{"formula": "amorphous SiO2 with 4.1 OH/nm²", "case": "reaction O-H* + Ru(tmm)(CO)3 → O-Ru(CO)3(tmm·H)* (Ru(tmm)(CO)3 = tricarbonyl(trimethylenemethane)ruthenium) at a full inhibitor layer of 2,2,6,6-tetramethyl-3,5-heptanedione (enol) (bound by Hthd + OH* → C11H19O2* + H2O; 1.4 per nm²), less one molecule per cell,, 1.45 nm² supercell", "xc": "r2SCAN+rVV10", "remark": "one patch of a glass that a learned potential made; the slab has a lower form", "atoms-in-molecules (AIM) charge of the reacting O atom at the transition state [e]": -1.52, "atoms-in-molecules (AIM) charge of the reacting H atom at the transition state [e]": 0.27, "atoms-in-molecules (AIM) charge of the reacting Ru atom at the transition state [e]": 0.96, "atoms-in-molecules (AIM) charge of the reacting C atom at the transition state [e]": -0.20}
{"formula": "amorphous HfO2 with 6.7 OH/nm²", "case": "reaction O-H* + Ru(tmm)(CO)3 → O-Ru(CO)3(tmm·H)* (Ru(tmm)(CO)3 = tricarbonyl(trimethylenemethane)ruthenium) at a full inhibitor layer of acetic acid (bound by AcOH + OH* → C2H3O2* + H2O; 6.7 per nm²), less one molecule per cell,, 1.19 nm² supercell", "xc": "r2SCAN+rVV10", "remark": "a surface atom is drawn up, over an unknown barrier; an unconfirmed saddle; one patch of a glass that a learned potential made", "atoms-in-molecules (AIM) charge of the reacting O atom at the transition state [e]": -1.21, "atoms-in-molecules (AIM) charge of the reacting H atom at the transition state [e]": 0.43, "atoms-in-molecules (AIM) charge of the reacting Ru atom at the transition state [e]": 1.06, "atoms-in-molecules (AIM) charge of the reacting C atom at the transition state [e]": -0.16}
{"formula": "Rh(111) clean surface", "case": "reaction OH* → O* + H* (ligand's decomposition on a metal; following H2O → OH* + H), 0.99 nm² surface cell", "xc": "r2SCAN+rVV10", "remark": "r2SCAN+rVV10's magnetism here may be an artefact", "Bader partial charge of the reacting oxygen atom at the transition state [e]": -0.85, "Bader partial charge of the reacting hydrogen atom at the transition state [e]": 0.23}
{"formula": "surface-hydroxylated α-Al2O3(0001) with 15.3 OH_br per nm²", "case": "etch step *Al + *OH + HF(g) → *Al-F + H2O(g) (HF turning OH into H2O), 1.37 nm² surface cell", "xc": "r2SCAN+rVV10", "atomic charge of the reacting O atom at the transition state from Bader analysis [e]": -1.25, "atomic charge of the reacting F atom at the transition state from Bader analysis [e]": -0.84, "atomic charge of the reacting H atom at the transition state from Bader analysis [e]": 0.66}